Relaxed structures from a DFT study of Se on As's site next to interstitial H in GaAs (F-43m)

They can include metastable forms, forms that only their symmetry keeps from distorting, and reference structures, such as a clean host or a free molecule. Many lattices were held, and may come from another functional. Learned potentials proposed many of the starting structures, and made any amorphous part.

A supercell with the defect (107 As, 108 Ga, 1 H and 1 Se atoms, charge +1, net moment 1 μB), relaxed in HSE06:
217
Lattice="0 0 -17.0037 17.0042 0 0 0 -17.0043 0" pbc="T T T"
Ga 0.004 -17.001 -17.001
Ga 11.341 -16.992 -16.995
Ga 14.175 -14.167 -16.999
Ga 0.004 -11.34 -17.002
Ga 11.341 -11.341 -17
Ga 8.509 -8.496 -16.984
Ga 14.218 -8.51 -16.956
Ga 0.013 -5.665 -16.995
Ga 5.665 -5.665 -17.001
Ga 11.346 -5.66 -16.967
Ga 2.839 -2.83 -16.999
Ga 8.497 -2.788 -16.957
Ga 14.178 -2.827 -16.996
As 1.419 -15.586 -15.586
As 7.085 -15.587 -15.588
As 12.758 -15.58 -15.583
As 4.251 -12.753 -15.59
As 9.919 -12.752 -15.588
As 15.589 -12.751 -15.585
As 1.417 -9.919 -15.588
As 7.085 -9.919 -15.587
As 12.756 -9.92 -15.584
As 4.252 -7.086 -15.588
As 9.923 -7.082 -15.573
As 15.612 -7.075 -15.562
As 1.424 -4.246 -15.583
As 7.085 -4.249 -15.585
As 12.766 -4.24 -15.569
As 4.253 -1.415 -15.585
As 9.929 -1.392 -15.562
As 15.592 -1.412 -15.582
Ga 8.5 -16.994 -14.159
Ga 14.174 -17.001 -14.166
Ga 0.001 -14.171 -14.169
Ga 5.665 -14.174 -14.175
Ga 11.339 -14.167 -14.168
Ga 2.832 -11.341 -14.175
Ga 8.502 -11.339 -14.17
Ga 14.172 -11.34 -14.166
Ga 0.011 -8.506 -14.159
Ga 5.666 -8.503 -14.17
Ga 11.342 -8.506 -14.163
Ga 2.838 -5.667 -14.168
Ga 8.499 -5.663 -14.163
Ga 14.179 -5.665 -14.157
Ga 0.004 -2.832 -14.166
Ga 5.666 -2.834 -14.168
Ga 11.34 -2.826 -14.157
Ga 2.834 0 -14.169
As 4.251 -15.589 -12.754
As 9.923 -15.588 -12.754
As 15.588 -15.586 -12.751
As 1.416 -12.754 -12.754
As 7.082 -12.759 -12.761
As 12.755 -12.753 -12.752
As 4.245 -9.922 -12.761
As 9.919 -9.922 -12.754
As 15.586 -9.919 -12.752
As 1.416 -7.082 -12.754
As 7.083 -7.085 -12.755
As 12.756 -7.085 -12.751
As 4.252 -4.25 -12.752
As 9.919 -4.249 -12.752
As 1.419 -1.416 -12.751
As 7.085 -1.418 -12.753
As 15.592 -4.246 -12.745
As 12.758 -1.413 -12.746
Ga 8.496 -14.185 -11.35
Ga 5.658 -11.348 -11.351
Ga 2.82 -8.509 -11.35
Ga 11.339 -17.002 -11.333
Ga 2.83 -14.175 -11.34
Ga 14.17 -14.171 -11.335
Ga 11.336 -11.338 -11.338
Ga 17 -11.341 -11.338
Ga 8.494 -8.511 -11.345
Ga 14.171 -8.503 -11.335
Ga 0.002 -5.667 -11.332
Ga 5.666 -5.669 -11.339
Ga 11.339 -5.665 -11.341
Ga 2.834 -2.835 -11.336
Ga 8.502 -2.833 -11.336
Ga 14.175 -2.83 -11.331
Ga 0.001 0 -11.336
Ga 5.664 -0.006 -11.339
As 1.415 -15.588 -9.919
As 7.082 -15.595 -9.926
As 12.754 -15.586 -9.918
As 4.245 -12.759 -9.925
As 9.921 -12.78 -9.946
As 15.584 -12.753 -9.919
As 1.409 -9.922 -9.925
As 7.073 -9.931 -9.937
As 12.752 -9.919 -9.918
As 4.224 -7.082 -9.946
As 9.915 -7.089 -9.935
As 15.586 -7.086 -9.918
As 7.085 -4.251 -9.919
As 12.752 -4.252 -9.918
As 1.418 -4.25 -9.918
As 4.251 -1.42 -9.92
As 9.918 -1.417 -9.918
As 15.589 -1.415 -9.917
Ga 8.481 -11.39 -8.555
Ga 5.616 -8.523 -8.554
Ga 14.171 -17.002 -8.504
Ga 5.657 -14.186 -8.513
Ga 11.336 -14.173 -8.503
Ga 16.999 -14.174 -8.505
Ga 2.819 -11.347 -8.512
Ga 14.169 -11.337 -8.502
Ga 0 -8.503 -8.504
Ga 11.315 -8.508 -8.52
Ga 2.831 -5.669 -8.504
Ga 8.496 -5.689 -8.52
Ga 14.173 -5.665 -8.505
Ga 0.002 -2.834 -8.505
Ga 5.668 -2.836 -8.503
Ga 11.34 -2.831 -8.506
Ga 2.831 -0.006 -8.506
Ga 8.501 0 -8.505
As 9.911 -9.988 -7.154
As 7.017 -7.091 -7.153
As 4.244 -15.595 -7.088
As 9.919 -15.589 -7.088
As 15.586 -15.587 -7.085
As 1.409 -12.759 -7.088
As 7.072 -12.772 -7.098
As 12.752 -12.752 -7.084
As 4.233 -9.931 -7.097
As 15.587 -9.919 -7.085
As 1.415 -7.085 -7.087
As 12.751 -7.106 -7.086
As 4.251 -4.251 -7.085
As 9.898 -4.251 -7.088
As 15.589 -4.249 -7.085
As 1.416 -1.418 -7.085
As 7.084 -1.417 -7.086
As 12.755 -1.415 -7.085
Ga 8.281 -8.725 -5.889
Ga 0.011 -16.994 -5.671
Ga 11.342 -16.998 -5.671
Ga 2.82 -14.185 -5.674
Ga 8.493 -14.18 -5.677
Ga 14.171 -14.17 -5.668
Ga 5.616 -11.39 -5.689
Ga 11.316 -11.354 -5.673
Ga 0 -11.339 -5.668
Ga 2.825 -8.511 -5.677
Ga 14.19 -8.496 -5.661
Ga 0.007 -5.663 -5.671
Ga 5.65 -5.688 -5.674
Ga 11.491 -5.512 -5.743
Ga 2.834 -2.833 -5.669
Ga 8.508 -2.813 -5.662
Ga 14.217 -2.788 -5.673
Ga 5.665 0 -5.669
H 9.259 -7.756 -4.908
As 7.083 -15.589 -4.252
As 12.755 -15.586 -4.251
As 9.915 -12.77 -4.255
As 15.586 -12.752 -4.251
As 7.016 -9.988 -4.259
As 1.415 -9.922 -4.251
As 12.752 -9.922 -4.27
As 4.235 -7.089 -4.256
As 7.082 -4.252 -4.272
As 1.418 -4.249 -4.251
As 4.252 -1.417 -4.252
As 1.416 -15.588 -4.248
As 4.224 -12.78 -4.249
As 15.601 -7.082 -4.247
As 12.823 -4.182 -4.222
As 9.922 -1.403 -4.248
As 15.612 -1.392 -4.241
Se 10.271 -6.733 -3.899
Ga 8.497 -11.354 -2.855
Ga 5.65 -8.508 -2.855
Ga 2.838 -17.003 -2.832
Ga 8.499 -16.998 -2.829
Ga 14.179 -16.992 -2.83
Ga 0.002 -14.167 -2.831
Ga 5.667 -14.173 -2.834
Ga 11.339 -14.176 -2.831
Ga 2.832 -11.338 -2.834
Ga 14.174 -11.341 -2.83
Ga 0.007 -8.506 -2.828
Ga 2.829 -5.665 -2.831
Ga 14.207 -5.66 -2.824
Ga 0.013 -2.826 -2.83
Ga 5.664 -2.831 -2.831
Ga 11.345 -2.797 -2.825
Ga 11.49 -8.577 -2.68
Ga 8.427 -5.512 -2.68
As 4.252 -15.586 -1.416
As 9.92 -15.586 -1.415
As 15.592 -15.58 -1.412
As 1.419 -12.753 -1.416
As 7.086 -12.753 -1.418
As 12.753 -12.754 -1.417
As 4.252 -9.919 -1.418
As 9.9 -9.922 -1.418
As 15.59 -9.92 -1.415
As 1.419 -7.085 -1.415
As 7.084 -7.105 -1.42
As 4.251 -4.251 -1.418
As 15.605 -4.239 -1.405
As 1.424 -1.413 -1.413
As 7.085 -1.415 -1.416
As 12.765 -1.4 -1.405
As 12.824 -7.059 -1.346
As 9.948 -4.182 -1.347
Ga 5.666 -17.002 0.001
Ga 2.835 -14.171 0
Ga 8.502 -14.17 0.001
Ga 5.669 -11.337 -0.002
Ga 2.835 -8.503 0.001
